{"compound": "Fe3CoS4", "space_group": "I-42m", "method": "HSE06+D3(BJ)", "formation energy from the elements [eV per atom]": -0.03}
{"compound": "Zn2Cu2SrBa", "space_group": "P-3m1, No. 164", "method": "PBEsol", "formation energy from the elements [eV per atom]": -0.09}
{"compound": "Sn2SiS3Se3", "space_group": "P3m1", "method": "r²SCAN+D3(BJ)-ATM", "formation energy from the elements [eV per atom]": -0.45}
{"compound": "Pt2Sc3Mg3", "space_group": "P-62m, No. 189", "method": "MS-PBEl", "formation energy from the elements [eV per atom]": -0.70}